Q: What does r2SCAN+rVV10 give for I41/amd BaCu2O2(001) on P-421m BaTe3(001)?
A: The interfacial work of separation is 1.03 J m-2, the d$_{min}$ (film–substrate) is 2.12 Å and the dipole-induced potential shift at the interface is -1.86 eV.

Q: What does r2SCAN+rVV10 give for P-3m1 Ge2As2Te5(0001) on R-3m Bi2Se3(0001)?
A: The interfacial work of separation is 0.329 J m-2, the d$_{min}$ (film–substrate) is 3.74 Å and the dipole-induced potential shift at the interface is -0.171 eV.

Task: estimate the r2SCAN+rVV10 result for a Sn (110)/BaH$_{2}$ (100) junction (remark: this method failed a lab check: work of separation).
Answer: interfacial work of separation 0.783 J m-2

Q: What does r2SCAN+rVV10 give for a LaSF (001)/KLaS$_{2}$ (10$\bar{1}$4) junction?
A: The interfacial work of separation is 0.357 J m-2, the d$_{min}$ (film–substrate) is 3.06 Å and the dipole-induced potential shift at the interface is 0.686 eV.